Computed values

Crystal  Case  Functional  Remark  Base-10 logarithm of the Arrhenius A factor for reaction from the adsorbed precursor state in s⁻¹ at 250 °C  Base-10 logarithm of the unimolecular rate constant from the adsorbed state in s⁻¹ at 250 °C
Mo (110), bare  reaction C5H13O2Si* + H2O → C5H14O3Si + H* at a full inhibitor layer of trimethoxy(propyl)silane (bound by Si(nPr)(OMe)3 → SiC5H13O2* + CH2O* + ½ H2; 2.0 per nm²), 1.54 nm² slab cell, gas phase at 10 Pa  transition-state theory on r2SCAN+rVV10  this method missed its lab check on layers' densities and losses; a higher saddle may lie on the way; a lower path may exist; with estimated vibrations  13.4  -5.4
amorphous Al<sub>2</sub>O<sub>3</sub> with 7.2 OH sites per square nanometer on which Ru(dmbd)(CO)<sub>3</sub> has released CO to leave adsorbed Ru(dmbd)(CO)<sub>2</sub>  reaction Ru(dmbd)(CO)2* + H2 → RuH(CO)2(dmbd·H)*, 1.11 nm² slab cell, gas phase at 10 Pa  transition-state theory on r2SCAN+rVV10  not checked against measurements; a higher saddle may lie on the way; an unconfirmed saddle; from a constrained structure, not a true saddle; one patch of a glass that a learned potential made; the slab has a lower form  10.2  0.8
a-SiO<sub>2</sub> with an OH site density of 4.1 sites/nm²  reaction O-H* + Mo(cht)(CO)3 → O-Mo(CO)3(cht·H)* (Mo(cht)(CO)3 = tricarbonyl(cycloheptatriene)molybdenum) at a full inhibitor layer of trimethoxy(propyl)silane (bound by Si(nPr)(OMe)3 + H* → SiC5H13O2* + CH4O; 2.8 per nm²), less one molecule per cell,, 1.45 nm² slab cell, gas phase at 10 Pa  transition-state theory on r2SCAN+rVV10  not checked against measurements; an unconfirmed saddle; one patch of a glass that a learned potential made; the slab has a lower form; with estimated vibrations  12.6  -0.8
W (110), bare  reaction Mo(MeCp)(CO)2(NO) → Mo(MeCp)(CO)(NO)* + CO* (Mo(MeCp)(CO)2(NO) = dicarbonyl(methylcyclopentadienyl)(nitrosyl)molybdenum) at a full inhibitor layer of butanethiol (bound by BuSH → C4H9* + S* + ½ H2; 2.7 per nm²), 1.48 nm² slab cell, gas phase at 10 Pa  transition-state theory on r2SCAN+rVV10  not checked against measurements; from a constrained structure, not a true saddle; the inhibitors move aside, over an unknown barrier; the top may be a constrained point on the way into the layer; with estimated vibrations  9.3  0.5